Calculated properties

Q: What does r²SCAN give for Al2La6N [Fm-3m]?
A: The n(La 5d) per atom summed over filled states is 2.1, the centroid of the occupied La 5d PDOS (E_F = 0) is -1.55 eV, the n(La 4f) per atom summed over filled states is 0.1, the centroid of the occupied La 4f PDOS (E_F = 0) is -1.56 eV, the n(Al 3p) per atom summed over filled states is 2.1 and the centroid of the occupied Al 3p PDOS (E_F = 0) is -1.27 eV.